Calculated properties

According to PBEsol, YFeO3 [R-3c] has a magnetic moment of 0.5 μ_B/atom. According to PBEsol, TaWIr3Co3 intermetallic [Amm2] (under 10 GPa pressure) has a magnetic moment of 0.0 μ_B/atom. According to PBEsol, orthorhombic perovskite CaVO3 (under 2 GPa pressure) has a magnetic moment of 0.0 μ_B/atom. According to HSE06, the manganese sulfide Mn5S6 [P-31c] (remark: not the ground state) has a magnetic moment of 2.1 μ_B/atom. According to HSEsol, the scandium manganese chloride ScMnCl5 [C2/c] (90° spin-spiral state) has a magnetic moment of 0.0 μ_B/atom. At the r²SCAN level, FePt6Ni intermetallic [P4/mmm] ((001) biaxial strain, ε∥ = +4.5%, ε⊥ = 0) shows a magnetic moment of 0.3 μ_B/atom. According to LDA+U, TbYIn2Al4 intermetallic [P4/mmm] has a magnetic moment of 0.8 μ_B/atom. According to r²SCAN, the cesium molybdenum bromide CsMoBr6 [R-3m] has a magnetic moment of 0.1 μ_B/atom. At the PBEsol level, RuNi3Pt2 intermetallic [P3m1] (with the lattice vectors of RuNi3Cu2) shows a magnetic moment of 0.2 μ_B/atom. According to r²SCAN, Mn3Ir intermetallic [I4/mmm] ((001) in-plane biaxial strain of +1.2%) (remark: doubtful) has a magnetic moment of 0.4 μ_B/atom. At the AM05 level, Fe3Co2Pt intermetallic [P-3m1] shows a magnetic moment of 2.1 μ_B/atom. At the LDA level, Fe2WCSn [P4/mmm] ((001) biaxial strain, ε∥ = +2%, ε⊥ = 0) shows a magnetic moment of 0.7 μ_B/atom. At the HISS level, FeMnPtAu5 intermetallic [Pmm2] shows a magnetic moment of 1.1 μ_B/atom. According to PBEsol, FeGeAl [I4mm] has a magnetic moment of 0.3 μ_B/atom. According to r²SCAN, Ba2CoCuN2 [Pmmm] has a magnetic moment of 0.0 μ_B/atom. According to LDA, CaCrRh2 [P4/mmm] (at 12 GPa) has a magnetic moment of 0.0 μ_B/atom.